DFT results

B3LYP-D4/C-PCM predicts that the intermediate in the aqueous cleavage of the Si-B bond of Si(OH)3-BH3⁻ (a cluster model of boron-doped silicon) by OH⁻ (3 further explicit waters, etchant at 1 mol/L, dissociative path; at this point: with the bond broken and nothing in its place) (remark: continuum solvation is poor at so high a charge) has a silicon–boron separation along the bond to the leaving group of 2.726 Å. B3LYP-D4/C-PCM predicts that the second transition state in the aqueous cleavage of the Si-B bond of SiH2(OH)-BH3⁻ (a cluster model of boron-doped silicon) by F⁻ (3 further explicit waters, etchant at 1 mol/L, direct path with no adduct; at this point: Si-F forms and Si-B breaks) (remark: continuum solvation is poor at so high a charge) has a silicon–boron separation along the bond to the leaving group of 2.526 Å, a magnitude of the imaginary frequency ν‡ of 68 cm^-1, a length of the forming Si–F bond of 2.905 Å and a forming bond–leaving group bond angle of 146 deg.